Calculated properties

Zn3BeS4 (I-42m)
functional: r2SCAN
calculated band gap: 3.37 eV

CrF<sub>2</sub> (P4<sub>2</sub>/mnm)
functional: HSE06
calculated minimum direct band gap: 3.43 eV

B<sub>2</sub>PS (P-3m1)
functional: r2SCAN
calculated band gap: 1.14 eV

BiTeF (P4/nmm)
functional: r2SCAN
total magnetic moment per atom: 0.00 μB per atom

V2BN (Cmcm)
functional: r2SCAN
bulk modulus: 267 GPa

SrCaHgGe (P4/nmm)
functional: r2SCANh
volume per atom: 27.4 Å³ per atom

Y<sub>2</sub>H<sub>3</sub>F (Pn-3m)
functional: r2SCAN
volume per atom: 12.4 Å³ per atom

Ba<sub>4</sub>Pd<sub>2</sub>Ge (211) (I-42d)
functional: r2SCAN
surface energy: 0.49 J/m2

TiTa<sub>5</sub>Re<sub>4</sub> (105) (P4/mmm)
functional: r2SCAN
E<sub>vac</sub> − E<sub>F</sub>: 4.84 eV

Ba<sub>3</sub>(AsO<sub>4</sub>)<sub>2</sub> (R-3m), temperature: 900, bands: hse06, carriers: electrons, doping: 19
functional: phonons at Γ and the response to a field (r2SCAN)
static relative permittivity supplied to AMSET: 18.5
effective polar optical phonon energy ħω_po: 34 meV

K<sub>3</sub>V<sub>5</sub>O<sub>14</sub> (P-1)
functional: r2SCAN
bulk modulus: 16 GPa

PtTiO<sub>4</sub> (Cmmm)
functional: r2SCAN+U
percentage of the positive CTE contribution offset by negative-Grüneisen modes at 300 K (r2SCAN+U): 8 %
κ<sub>L</sub>/CLTE ratio at T = 300 K calculated with r2SCAN+U: 6.68 MW/m

LaY<sub>3</sub>Rh<sub>3</sub>PtSbTe<sub>3</sub> (R3m)
functional: r2SCAN+rVV10
decomposition energy ΔE<sub>d</sub> (compound minus competing phases): 40 meV/atom
cohesion energy: 5.52 eV per atom

Sr<sub>3</sub>WO<sub>6</sub> (P2<sub>1</sub>/c)
functional: HSE06
calculated minimum direct band gap: 4.61 eV

Sr3Sn4S5 (R-3m)
functional: r2SCAN+rVV10
volume per atom: 30.9 Å³ per atom

K<sub>4</sub>Cu<sub>3</sub>O<sub>2</sub>(BO<sub>3</sub>) (Pnma)
functional: r2SCAN+U
bulk modulus: 32 GPa

ordered Ga<sub>0.25</sub>Al<sub>0.75</sub>N (P-43m)
functional: r2SCAN
total magnetic moment per atom: 0.00 μB per atom

Fe<sub>4</sub>Te<sub>5</sub> (P2/c)
functional: r2SCAN
bulk modulus: 15 GPa

InGeSe<sub>3</sub> (P-31m)
functional: rev-vdW-DF2
volumetric mass density: 5.45 g cm⁻³
decomposition energy ΔE<sub>d</sub> (compound minus competing phases): -30 meV/atom

NdY2Ta3O12 (C2/c)
functional: r2SCAN
remark: 4f moments left out
total magnetic moment per atom: 0.00 μB per atom

ZnVN<sub>2</sub> (I-42d)
functional: HSE06
calculated minimum direct band gap: 1.33 eV

BeAl<sub>2</sub>C<sub>2</sub> (P-4m2), carriers: electrons
functional: PBEsol, with the gap widened to HSE06's
ion-clamped dielectric constant (E<sub>g</sub> increased to the HSE06 value): 6.8
static relative permittivity ε<sub>r</sub> with the bandgap opened to match HSE06: 15.3

Mg<sub>2</sub>Zn<sub>3</sub>O<sub>8</sub>H<sub>8</sub>Br<sub>6</sub> (P-1)
functional: r2SCAN+rVV10
volume per atom: 14.3 Å³ per atom

SnBiAsS (R3m)
functional: rev-vdW-DF2
volume per atom: 26.5 Å³ per atom